Simulation summary

LDA predicts that the (11-20) surface of In5N4P (R3m) (3.6 Å film) has a surface energy of 0.99 J/m2.